First-principles data

One Ne atom in amorphous BN with sp² bonding (diffusion bottleneck of a single cell, in an B9N9 ring, centered 2.17 Å from the closest atom of the guest-free glass, closest contact d(Ne–N) = 2.36 Å) was studied in r2SCAN+rVV10 (remark: not checked against measurements; the glass is a bond-switching model; counted from a lower form of the glass), where its diffusion activation energy E$_D$ (maximum along the most favourable pathway through the glass, measured from the most stable site) equals 0.65 eV.
Within PBE0-D3(BJ) on r2SCAN+rVV10 geometries, one H2O molecule in amorphous HfAl$_2$O$_5$ network (in the limiting constriction of one cell, whose centre lies 1.73 Å from the nearest atom of the undistorted network, shortest contact 1.30 Å for H···O) (remark: not checked against measurements; a learned potential made the glass; for the intact gas, which may also react with the glass; counted from a lower form of the glass) is found to have a diffusion activation energy E$_D$ (maximum along the most favourable pathway through the glass, measured from the most stable site) of 2.01 eV.
Within r2SCAN+rVV10, one NO molecule in Si$_{44}$N$_{62}$H$_{26}$ model of a-SiN:H with 20% hydrogen content (remark: not checked against measurements; the glass is a bond-switching model; the search can miss sites where the gas takes an electron or reacts; for the intact gas, which may also react with the glass; in some cells the gas is partly an ion, which semilocal DFT favours, or the gas reacts beyond the saddle, or some of the gas's spin passes to the glass, or a lower site may be missing) is found to have a 5-cell median of the bottleneck energy on the easiest diffusion path through the glass, relative to the most stable site of 1.75 eV and an E$_{diff}$ incl. ZPE (top of easiest path through the glass vs. lowest site, median of 5 cells) of 1.77 eV.
One triplet O2 molecule in hydrogenated amorphous carbon (a-C:H, 36 at.% H, C$_{96}$H$_{54}$ cell) (one simulation cell's bottleneck, ring of 26 C atoms, centered 1.43 Å from the closest atom of the pristine glass, closest contact O···H = 1.70 Å) was studied in PBE0-D3(BJ) on r2SCAN+rVV10 geometries (remark: not checked against measurements; the glass is a bond-switching model; the search can miss sites where the gas takes an electron or reacts; another electronic state may be lower), where its diffusion activation energy E$_D$ (maximum along the most favourable pathway through the glass, measured from the most stable site) equals 2.07 eV.
Within PBE0-D3(BJ) on r2SCAN+rVV10 geometries, one Ne atom in amorphous HfO$_2$ network (remark: not checked against measurements; a learned potential made the glass; in some cells the gas only turns or shifts at the saddle, or a lower path may be missing, or a structure isn't fully relaxed) is found to have a 5-cell median of the bottleneck energy on the easiest diffusion path through the glass, relative to the most stable site of 2.14 eV.
Within PBE0-D3(BJ) on r2SCAN+rVV10 geometries, one CO molecule in carbon-doped oxide (SiCOH) with one CH3 for every three Si (amorphous Si$_{30}$C$_{10}$O$_{55}$H$_{30}$ model) (remark: not checked against measurements; the glass is a bond-switching model; in some cells the gas only turns or shifts at the saddle, or the top is approximate, as no saddle converged, or a lower site may be missing, or a lower path may be missing) is found to have a 5-cell median of the bottleneck energy on the easiest diffusion path through the glass, relative to the most stable site of 0.77 eV.
One He atom in amorphous Al$_2$SiO$_5$ network was studied in PBE0-D3(BJ) on r2SCAN+rVV10 geometries (remark: not checked against measurements; a learned potential made the glass; in some cells counted from a lower form of the glass), where its 5-cell median of the bottleneck energy on the easiest diffusion path through the glass, relative to the most stable site equals 0.88 eV.
One N2 molecule in a-SiBCN (8 at.% H, Si$_{28}$B$_{24}$N$_{54}$C$_8$H$_{10}$ supercell) was studied in rev-vdW-DF2 on r2SCAN+rVV10 geometries (remark: not checked against measurements; the glass is a bond-switching model; for the intact gas, which may also react with the glass; in some cells counted from a lower form of the glass, or what the saddle joins is unconfirmed, or the top is approximate, as no saddle converged), where its 5-cell median of the bottleneck energy on the easiest diffusion path through the glass, relative to the most stable site equals 1.75 eV.
Within rev-vdW-DF2 on r2SCAN+rVV10 geometries, one H2O molecule in amorphous Ga2O3 (remark: not checked against measurements; a learned potential made the glass; for the intact gas, which may also react with the glass; may be too low, as a cell with no path isn't counted; in some cells the gas reacts beyond the saddle, or one of the path's saddles is unconfirmed, so the barrier may be too low, or a lower site may be missing) is found to have a barrier to diffusion (highest point of the easiest path through the glass, relative to the lowest site, median from one cell) of 2.50 eV.
Within PBE0-D3(BJ) on r2SCAN+rVV10 geometries, one Ne atom in amorphous AlN network (at the bottleneck found in one amorphous cell, encircled by 4 Al and 4 N atoms, centered 1.85 Å from the closest unperturbed network atom, Ne and Al making the closest contact at 1.99 Å) (remark: not checked against measurements; a learned potential made the glass; bonds of the glass change; counted from a lower form of the glass) is found to have a diffusion activation energy E$_D$ (maximum along the most favourable pathway through the glass, measured from the most stable site) of 2.78 eV.
Within rev-vdW-DF2 on r2SCAN+rVV10 geometries, one NO molecule in amorphous Si$_4$O$_5$N$_2$ network (remark: not checked against measurements; a learned potential made the glass; the search can miss sites where the gas takes an electron or reacts; in some cells a structure isn't fully relaxed) is found to have a 5-cell median of the bottleneck energy on the easiest diffusion path through the glass, relative to the most stable site of 1.62 eV.
Within r2SCAN+rVV10, one NO molecule in methylated silica glass (SiCOH) with three Si atoms for every two methyl groups (simulation cell Si$_{27}$C$_{18}$O$_{45}$H$_{54}$) (in the limiting constriction of one cell, whose centre lies 1.74 Å from the nearest atom of the undistorted network, shortest contact 2.51 Å for O···H) (remark: not checked against measurements; the glass is a bond-switching model; the search can miss sites where the gas takes an electron or reacts; what the saddle joins is unconfirmed; a structure isn't fully relaxed; the top is approximate, as no saddle converged) is found to have a diffusion activation energy E$_D$ (maximum along the most favourable pathway through the glass, measured from the most stable site) of 0.18 eV.
One Ar atom in amorphous Al$_2$O$_3$ network (at the bottleneck found in one amorphous cell, encircled by 6 Al and 6 O atoms, centered 1.42 Å from the closest unperturbed network atom, Ar and Al making the closest contact at 2.45 Å) was studied in rev-vdW-DF2 on r2SCAN+rVV10 geometries (remark: not checked against measurements; a learned potential made the glass; bonds of the glass change; counted from a lower form of the glass), where its diffusion activation energy E$_D$ (maximum along the most favourable pathway through the glass, measured from the most stable site) equals 3.16 eV.
Within r2SCAN on r2SCAN+rVV10 geometries, one N2 molecule in amorphous hydrogenated silicon carbonitride (a-SiCN:H) containing 21 at.% hydrogen (Si$_{46}$N$_{32}$C$_{26}$H$_{28}$ model) (at the diffusion bottleneck of one model cell, within a ring of 11 silicon, 5 carbon and 6 nitrogen atoms, centred 1.77 Å from the nearest atom of the undistorted glass, with a closest contact of 2.08 Å between N and H) (remark: not checked against measurements; the glass is a bond-switching model; for the intact gas, which may also react with the glass; counted from a lower form of the glass; the top is approximate, as no saddle converged) is found to have a diffusion activation energy E$_D$ (maximum along the most favourable pathway through the glass, measured from the most stable site) of 0.88 eV.
Within r2SCAN on r2SCAN+rVV10 geometries, one NO molecule in organosilicate glass (SiCOH) with CH2 as a quarter of its bridges (modelled as Si32C16O48H32) (remark: not checked against measurements; the glass is a bond-switching model; the search can miss sites where the gas takes an electron or reacts; in some cells a lower site may be missing) is found to have a 5-cell median of the bottleneck energy on the easiest diffusion path through the glass, relative to the most stable site of 0.68 eV.
Within rev-vdW-DF2 on r2SCAN+rVV10 geometries, one triplet O2 molecule in regular-density glassy SiO$_2$ (structure created by bond switching) (remark: the same calculation in r2SCAN+rVV10 missed its lab check on average over such films; the glass is a bond-switching model; the search can miss sites where the gas takes an electron or reacts; in some cells a structure isn't fully relaxed) is found to have a 5-cell median of the bottleneck energy on the easiest diffusion path through the glass, relative to the most stable site of 0.78 eV.